Compound & System & Method & Remark & Result \\
\hline
amorphous In-Ga-Zn oxide (In:Ga:Zn = 2:3:1) & O vacancy holding one H (charge 0; as H on metal; the missing O was bonded to 2 In and 2 Ga; nearest metals Ga at 2.0 Å, In at 2.1 Å, Ga at 2.2 Å, In at 2.2 Å and Zn at 3.4 Å) & DFT-r2SCAN & not checked against measurements; a learned potential made the glass; it may ionize in a larger cell; this form is never the stable one in HSE06 & second-moment width √M$_{2}$ of the full In, Ga and H ESR hyperfine envelope 396.9 mT; standard deviation σ of the entire In, Ga and H hyperfine pattern in ESR after removing the nucleus with the largest contribution 89.9 mT; unpaired-spin participation ratio relative to the cell size (about 170 atoms) 0.051 \\
alpha-Al$_{2}$O$_{3}$ & rhodium interstitial (Rh$_{i}$), charge 0, spin 1/2, about C1 symmetry & r²SCAN on HSE06 geometries & - & total aluminum spin population -0.03 electrons; total oxygen spin population 0.23 electrons; total rhodium spin population 0.80 electrons \\